DFT results

According to PBEsol on HSE06 geometries, interstitial Y in diamond cubic Si (Fd-3m) (charge +1, spin 1, about C3v symmetry, nucleus: Si with 4 Si at 2.35 to 2.36 Å, 5.99 Å from the atom with the most spin, mean of 3 alike) (remark: the ground state is unsure; the isotropic part lacks core polarization) has an isotropic ²⁹Si hyperfine parameter A$_{iso}$ of -11.2 MHz and a ²⁹Si anisotropic HFCC A$_{aniso}$ (A∥ = A$_{iso}$ + 2A_aniso) of -0.19 MHz.